| Formula | Space group | Theory | Mean density of states in a window of roughly ±0.2 eV centred on EF [states/eV per atom] | Arithmetic mean of the Voigt and Reuss shear moduli [GPa] | E_Hill [GPa] | VRH Poisson's ratio | HV (empirical estimate) [GPa] | Polycrystalline longitudinal sound velocity [km s⁻¹] |
|---|---|---|---|---|---|---|---|---|
| Al4N3P | Pmm2 | HSEsol | 0.037 | 94.79 | 239.1 | 0.261 | 14.31 | 9.752 |